formula; space group; system; method; result
ZrAuSn; P-6m2; -; PET-OMAD-S (machine-learned potential); wavenumber of the lowest-lying optical phonon at the Brillouin zone centre (negative if imaginary) 39.39 cm⁻¹
Cs2Te3; Cmc21; uniaxial ε_[100] = +2%, ε⊥ = 0; DFT (PBEsol); me* 0.50 m_e